According to LAK, Sc4Sb3P (Pm-3m) (remark: doubtful: it includes the strain energy of another functional's geometry) has a mixing enthalpy with respect to Fm-3m ScSb and Fm-3m ScP of 104.0 meV per atom.